Computed values

Compound, System, Method, Remark, Result
(0001) surface of LaF3, "ligand transfer F* + SiFCl3 → Cl* + SiF2Cl2, which hands Cl to a top La atom (originally bonded to 9 F), A = 1.33 nm² per surface cell", rev-vdW-DF2//r2SCAN+rVV10, r2SCAN+rVV10 missed its lab check on barriers; a lower path may exist; a more strongly bound state lies off this path; other bonds change too, overall activation barrier including product desorption (maximum energy increase from any state to a subsequent one) 0.39 eV
"hydroxylated anatase TiO2(001), with 4.7 terminal OH per nm²", "reaction O-H* + Ti(NEtMe)4 → O-Ti(NEtMe)3* + HNEtMe (first ligand exchange), 1.28 nm² cell", HSE06-D3(BJ)//r2SCAN+rVV10, r2SCAN+rVV10 missed its lab check on barriers; no saddle was found, effective energy barrier including the desorption step (largest climb from any state to any later state) 0.00 eV
outward hopping of atomic O at the Ru(10-11) facet, "θ_O = 1.5 nm⁻², IS: lowest subsurface minimum at depth ≤ 2.15 Å, FS: lowest on-surface minimum", r2SCAN+rVV10 on rescaled rev-vdW-DF2 geometries, the same calculation in rev-vdW-DF2 missed its lab check, overall activation barrier Ea (not ZPE-corrected) 0.07 eV
hydroxylated α-cristobalite SiO2(101) with 4.9 single silanols per nm², "reaction O-Ni(iPr-amd)* + N2H4 → O-Ni(NHNH2)* + HiPr-amd (co-reactant's ligand exchange; following O-H* + Ni(iPr-amd)2 → O-Ni(iPr-amd)* + HiPr-amd; the grafted Ni is bonded to one O and one OH of the surface; iPr-amd = N,N'-diisopropylacetamidinato), lateral cell area of 1.63 nm²", rev-vdW-DF2//r2SCAN+rVV10, "r2SCAN+rVV10 missed its lab check on barriers; a higher saddle may lie on the way; a spin crossing wasn't calculated; the path ends above the lowest product, and the step's own rise may be far lower; the reference surface isn't in its lowest form; the reference surface relaxed to a lower form; the surface rearranged as it relaxed", effective energy barrier including the desorption step (largest climb from any state to any later state) 2.40 eV
outward diffusion of P at the Pd(111) surface, "1.7 P atoms/nm², from its most stable site 2.15 to 4.3 Å deep to that up to 2.15 Å deep", r2SCAN+rVV10 on rescaled rev-vdW-DF2 geometries, not checked against measurements, overall activation barrier Ea (not ZPE-corrected) 2.40 eV
"hydroxylated monoclinic ZrO2(-111) with 2.3 terminal OH, 2.3 bridging OH and 2.3 H2O per nm²", "reaction O-H* + SiH3(NiPr2) → O-SiH3* + HNiPr2 (first ligand exchange), lateral cell area of 1.33 nm²", HSE06-D3(BJ)//r2SCAN+rVV10, "r2SCAN+rVV10 missed its lab check on barriers; other bonds change too; the path ends above the lowest product, and the step's own rise may be far lower", effective energy barrier including the desorption step (largest climb from any state to any later state) 1.04 eV
outward O diffusion at IrAl(110) (Al/Ir termination), "weakest-bound of 3 O adatoms per supercell (5.9 atoms/nm²), from its preferred site 2.15 to 4.3 Å below the surface to its preferred subsurface site in the top 2.15 Å, others still adsorbed", BEEF-vdW on rescaled rev-vdW-DF2 geometries, "not checked against measurements; a whole plane shifted sideways, so it may depend on the slab's size; the saddle leads to a state with another adatom moved", overall activation barrier Ea (not ZPE-corrected) 0.60 eV
Ge(111):H with one H per top Ge, "etch step (*Ge)GeBr3 + H(g) → *Ge• + GeHBr3(g) (H• breaking the last Ge-Ge back bond), A = 1.25 nm² per surface cell", RPBE//r2SCAN+rVV10, r2SCAN+rVV10 missed its lab check on barriers; no saddle was found; semilocal DFT tends to lower or remove radicals' barriers, overall activation barrier including product desorption (maximum energy increase from any state to a subsequent one) 0.00 eV
sixfold-coordinated site on ScF3(100), "ligand transfer F* + SiCl4 → Cl* + SiFCl3, which hands Cl to a top Sc atom (originally bonded to 6 F), A = 1.62 nm² per surface cell", rev-vdW-DF2//r2SCAN+rVV10, r2SCAN+rVV10 missed its lab check on barriers; a more strongly bound state lies off this path, overall activation barrier including product desorption (maximum energy increase from any state to a subsequent one) 0.50 eV
monoclinic HfO2(001) hydroxylated to 7.6 bridging OH/nm², "reaction O-H* + O-Ta(NtBu)(NEt2)2* → (O)2Ta(NtBu)(NEt2)* + HNEt2 (later ligand exchange; following O-H* + Ta(NtBu)(NEt2)3 → O-Ta(NtBu)(NEt2)2* + HNEt2; the grafted Ta is bonded to two O and one OH of the surface), lateral cell size 1.06 nm²", r2SCAN+rVV10, "this method missed its lab check on barriers; the path ends above the lowest product, and the step's own rise may be far lower", "overall Ea (max. rise from any state to a later state, incl. desorption) 1.74 eV"
oxygen in-diffusion at the N-terminated ε-TaN(10-11) surface, "8 O adatoms per cell (9.5 per nm²), the least tightly bound one going from its lowest-energy adsorbed state to its lowest-energy absorbed state up to 2.15 Å deep, the rest staying on the surface", r2SCAN+rVV10 on rescaled rev-vdW-DF2 geometries, "not checked against measurements; the layer reconstructs the surface, and other reconstructions may be lower; metastable, as a structure with a displaced host atom lies lower; the highest saddle may be that of a move along the surface; the saddle leads to a state with a displaced host atom", overall activation barrier Ea (not ZPE-corrected) 2.41 eV
Si(100)-(2×1):H (one H per dimer atom), "reaction Si-H* + Cu(hfac)(vtms) → Si-Cu(vtms)* + Hhfac (ligand exchange on a hydrogen-ended surface; vtms = vinyltrimethylsilane), lateral cell size 1.18 nm²", HSE06-D3(BJ)//r2SCAN+rVV10, not checked against measurements, "overall Ea (max. rise from any state to a later state, incl. desorption) 1.31 eV"
outward diffusion of C at the ferromagnetic Ni(111) surface, "2.1 C atoms/nm², from its most stable site up to 2.15 Å deep to that on the surface", BEEF-vdW on rescaled rev-vdW-DF2 geometries, the same calculation in rev-vdW-DF2 missed its lab check, overall activation barrier Ea (not ZPE-corrected) 1.20 eV
outward O diffusion at NiSi(010) (Ni/Si termination), "b < a < c, 1.7×10¹⁴ O atoms/cm², outward from the best site 2.15 to 4.3 Å down to the best site in the top 2.15 Å", BEEF-vdW on rescaled rev-vdW-DF2 geometries, "not checked against measurements; metastable, as a structure with a displaced host atom lies lower; the saddle leads to a state with a displaced host atom", overall activation barrier Ea (not ZPE-corrected) 0.10 eV
inward diffusion of O at the Mo/Si-terminated tetragonal MoSi2(110) surface, "1.9 O atoms/nm², from the lowest-energy site within 2.15 Å below the surface to the lowest-energy site at a depth of 2.15–4.3 Å", RPBE on rescaled rev-vdW-DF2 geometries, not checked against measurements; a host atom moved far off its site, overall activation barrier Ea (not ZPE-corrected) 2.41 eV
inward diffusion of S at the Si-terminated CoSi2(111) surface, "2.0 S atoms/nm², from its most stable site on the surface to that up to 2.58 Å deep", RPBE on rescaled rev-vdW-DF2 geometries, not checked against measurements; the thin clean slab is slightly more stable with its upper planes slid; a lower route may have been missed; the saddle leads to a state with a displaced host atom, overall activation barrier Ea (not ZPE-corrected) 4.50 eV
clean GaAs(110) surface, "etch step (*As)2(*AsH)GaF → the surface without it + GaF(g) (GaF leaving; once the site has reacted with 1 HF), 1.35 nm² slab model", RPBE//r2SCAN+rVV10, not checked against measurements; a spin crossing wasn't calculated; it's only for a move to another site; the saddle may be that of another motion, "overall Ea (max. rise from any state to a later one, incl. desorption) 2.17 eV"
bare rutile GeO2(110), "etch step *OH + *OH → *O + H2O(g) (H2O forming from OH and a neighbouring OH; once the site has reacted with 2 HCl), 1.07 nm² cell", rev-vdW-DF2//r2SCAN+rVV10, not checked against measurements; a better way to the gas may need less; sensitive to the slab's thickness; the initial surface may have a lower form, "overall Ea (max. rise from any state to a later one, incl. desorption) 2.95 eV"
H diffusion toward the bulk at the Si-terminated Mo3Si(110) surface, "7 H adatoms per cell (10.3 per nm²), the least tightly bound one going from its lowest-energy adsorbed state to its lowest-energy absorbed state up to 2.15 Å deep, the rest staying on the surface", RPBE on rescaled rev-vdW-DF2 geometries, not checked against measurements; a lower route may have been missed, overall activation barrier Ea (not ZPE-corrected) 1.05 eV
inward diffusion of B at the Al-terminated γ-TiAl(110) surface, "indices of the four-atom cell, 1.5 B atoms/nm², from its most stable site up to 2.15 Å deep to that 2.15 to 5 Å deep", RPBE on rescaled rev-vdW-DF2 geometries, "not checked against measurements; a whole plane shifted sideways, so it may depend on the slab's size", overall activation barrier Ea (not ZPE-corrected) 2.20 eV
amorphous InGaZnO4 with 6.9 OH per nm², "reaction O-H* + O-Zr(NEtMe)3* → (O)2Zr(NEtMe)2* + HNEtMe (later ligand exchange; following O-H* + Zr(NEtMe)4 → O-Zr(NEtMe)3* + HNEtMe; the grafted Zr is bonded to one O and one OH of the surface), 1.16 nm² cell", RPBE//r2SCAN+rVV10, r2SCAN+rVV10 missed its lab check on barriers; a higher saddle may lie on the way; may be largely strain; one patch of a glass that a learned potential made; other bonds change too; the forward barrier counts from a state in which a bond has already changed; the saddle covers only a later part of the step; the saddle may be that of another motion, effective energy barrier including the desorption step (largest climb from any state to any later state) 0.16 eV
(2×1) Si0.5Ge0.5(100) with one hydrogen atom chemisorbed on each atom of the surface dimers, "etch step (*Ge)2(*SiH)Ge• + Cl2(g) → (*Ge)2(*SiH)GeCl + Cl(g) (the dangling bond taking Cl from Cl2), 1.22 nm² slab model", rev-vdW-DF2//r2SCAN+rVV10, r2SCAN+rVV10 missed its lab check on barriers; no saddle was found; one random arrangement of the alloy; other bonds change too; semilocal DFT tends to lower or remove radicals' barriers; the barrier from the intact adsorbed state is unknown, "overall Ea (max. rise from any state to a later one, incl. desorption) 1.79 eV"
"surface-fluorinated α-Al2O3(0001), 10.2 F nm⁻²", "ligand transfer F* + Hhfac → hfac* + HF, which hands hfac to a top Al atom (originally bonded to 2 O and 2 F), A = 1.37 nm² per surface cell", RPBE//r2SCAN+rVV10, r2SCAN+rVV10 missed its lab check on barriers; a more strongly bound state lies off this path; the starting site has a lower form, overall activation barrier including product desorption (maximum energy increase from any state to a subsequent one) 1.12 eV
Ge(001) surface with a 2×1 surface unit cell and H termination, "reaction SiH3(g) + H* → SiH4(g) (abstraction by a radical) at a surface Sn atom next to Ge, lateral cell area of 2.56 nm²", HSE06-D3(BJ)//r2SCAN+rVV10 with a CCSD(T) cluster correction, r2SCAN+rVV10 missed its lab check on barriers; no saddle was found, effective energy barrier including the desorption step (largest climb from any state to any later state) 0.28 eV